Computed values

Compound & Space group & System & Functional & Remark & Calculated gap at the face [eV] \\
\hline
BaSrZr2O6 & P4/mmm & face: (1 1 0) & a search for surface states (r²SCAN) & the crystal distorts in a learned potential & 3.69 \\
alpha-beryllium oxide & - & face: (1 0 0), atoms: as cut & a search for surface states (r²SCAN) & - & 4.33 \\
AgCuAl$_2$Te$_4$ & I-4 & face: (1 0 2) & a search for surface states (r²SCAN) & - & 1.14 \\
AgZn2AlS4 & I-42m & face: (1 1 0) & a search for surface states (r²SCAN) & - & 2.37 \\